Computed values

When a neutral vacant Co site in C15 ZrCo₂ (space group Fd3̄m) (24-atom supercell, Co-rich conditions) is calculated with PET-OMat-S (machine-learned potential), the formation enthalpy is 1.96 eV.
When Ba₂SrIn₂As₂P₂ (space group Cm) is calculated with HSE06, the crystallographic density Dx is 5.071 g/cm3, the avg. NN distance rNN is 2.801 Å, the a is 16.60 Å, the lattice constant b is 4.291 Å, the c-axis lattice parameter is 7.830 Å and the lattice angle β of the conventional cell is 109.3 °.
We ran r2SCAN on intermetallic Ce₄CuPt₃In₂ (space group Amm2) and found that its ΔH_mix relative to Ce₂Pt₂In (P4/mbm) and Ce₂Cu₂In (P4/mbm) is -13.04 meV/atom.
We ran PBEsol on a La atom occupying a Ce lattice site in intermetallic CeIr₂Sn₂ (space group Cmme) (1-in-6 replacement) and found that its density of states N(E) averaged over approximately EF ± 0.4 eV is 1.689 states/eV per atom, its spin polarization near the Fermi level is 46.65 % and its largest local magnetic moment (spin contribution) is 0.665 μ_B.
When Ba2MgAg7 (space group P-4m2) is calculated with r2SCAN, the density of states N(E) averaged over approximately EF ± 0.4 eV is 0.391 states/eV per atom.
We ran r2SCAN on intermetallic ZrNi₁₂ (space group C2/m) and found that its density of states N(E) averaged over approximately EF ± 0.4 eV is 1.220 states/eV per atom, its spin polarization near the Fermi level is -64.18 % and its largest local magnetic moment (spin contribution) is 0.605 μ_B.
When intermetallic La₃Ag₂Ga₄ (space group C2/m) is calculated with PBEsol (remark: without LO-TO splitting), the ω_max(Γ) is 191 cm⁻¹.
We ran PBEsol on the (100) surface of Gd2CoAl4Ge2 (space group I4/mmm) (8.2 Å film) and found that its net magnetization is 1.62 Bohr magnetons per atom.
In experiments on undoped Mg3V2O8 (Cmce), the optical gap is 3.85 eV (fundamental absorption boundary, optical absorption). When a Nb atom occupying a vanadium lattice site in Mg₃V₂O₈ (magnesium orthovanadate) (space group R3̄m) (1-in-4 replacement) is calculated with HSE06, the theoretical widest DOS gap near the Fermi level EF is 4.894 eV and the theoretical highest occupied to lowest unoccupied eigenvalue gap is 4.894 eV.
We ran evGW0@r²SCAN on CuBC₄N₄ (copper(I) tetracyanoborate) (space group P4̄3m) and found that its theoretical widest DOS gap near the Fermi level EF is 5.608 eV and its theoretical highest occupied to lowest unoccupied eigenvalue gap is 5.608 eV.
When neutral antisite Zn on the Ni sublattice in intermetallic YNi₄Zn₈ (space group C2/m) (26-atom supercell) is calculated with r2SCAN, the average outward displacement of the defect's nearest neighbors is 0.048 Å and the maximum displacement of a host atom from its unrelaxed position is 0.092 Å.
When a (100) slab of Na₂ZnPH (space group P2₁/m) (12.0 Å thick film) is calculated with HSE12 (remark: doubtful: it includes the strain energy of another functional's geometry), the surface energy per unit area is 0.28 J/m².
We ran mBEEF on an Au atom occupying an Al lattice site in Rh2O3(II)-type alumina (1-in-16 replacement) and found that its net spin magnetic moment per cell is 1.999 μ_B and its largest local magnetic moment (spin contribution) is 0.874 μ_B.
We ran r2SCAN on the (010) surface of Sc5S6 (space group C2/m) (10.9 Å film) and found that its electron work function is 3.30 eV.
We ran r2SCAN on a neutral vacant Te site in Ag₃TaSe₂Te₂ (space group Cmm2) (32-atom supercell) and found that its average outward displacement of the defect's nearest neighbors is -0.630 Å and its maximum displacement of a host atom from its unrelaxed position is 0.945 Å.
We ran HSE06 on a neutral vacant Ag site (next to 10 Ag and 2 Ga) in intermetallic Ag₈Ga (space group I4/mmm) (27-atom supercell, Ga-rich conditions) (remark: doubtful: it includes the strain energy of another functional's geometry) and found that its formation enthalpy is 0.63 eV.
We ran HSE06 on intermetallic AgCu₂Al₄ (space group R3̄m) and found that its theoretical energy gap is 0.00 eV.
When a (010) slab of Cd₄ZnS₃Se₂ (space group Cm) (4.1 Å thick film) is calculated with HSE03, the VBM depth below vacuum is 6.39 eV.
In experiments on undoped Bi2Se3 (tetradymite, R-3m), the band gap is 0.27 eV (298 K). When a Te atom occupying a Se lattice site (6-fold site) in rhombohedral bismuth selenide (space group R3̄m) (1-in-21 replacement) is calculated with r²SCAN+D3(BJ), the theoretical widest DOS gap near the Fermi level EF is 0.680 eV and the theoretical highest occupied to lowest unoccupied eigenvalue gap is 0.680 eV.
When Bi substituting for In in hexagonal InGaO3 (space group P63/mmc) (1 in 6) is calculated with r2SCAN, the a is 3.365 Å, the c-axis lattice parameter is 12.09 Å, the mean dopant–neighbour distance over the 6 closest atoms is 2.362 Å and the relative change in mean atomic volume is 2.304 %.
When Fe₄As₃PSe₄ (space group P1) is calculated with HSE06, the volume per atom is 15.1 Å^3/atom.
We ran PBEsol on Zr₂Ti₂MoC₄ (zirconium titanium molybdenum carbide) (space group Cm) and found that its formation energy per atom is -0.70 eV per atom.
When a (100) slab of CsAuS (cesium gold sulfide) (space group Cmcm) (10.4 Å thick film) is calculated with r2SCAN, the E_vac − E_CBM is 1.86 eV.
When a (112̄0) slab of CdInSbS (space group R3m) (6.6 Å thick film) is calculated with r²SCAN+SOC, the theoretical min. direct gap is 1.443 eV.